Calculated properties

Q: What does HSE06 give for Ti on Si's site in GeSi3 (P-4m2) (an ordered alloy, on the 2g site with 2 Si + 2 Ge neighbours at a mean 2.38 Å)?
A: The nearest-neighbour Ti–Si distance, charge state 0 is 2.50 angstrom, the Ti dopant offset from the lattice site at q = 0 is 0.03 angstrom, the nearest-neighbour Ti–Ge distance, charge state -1 is 2.51 angstrom and the Ti dopant offset from the lattice site at q = -1 is 0.03 angstrom.

Q: What does r2SCAN give for Ti on C's site in 4H-SiC (P63mc) (on the 2b site with 4 Si neighbours at a mean 1.88 Å)?
A: The nearest-neighbour Ti–Si distance, charge state -1 is 2.22 angstrom and the Ti dopant offset from the lattice site at q = -1 is 1.34 angstrom.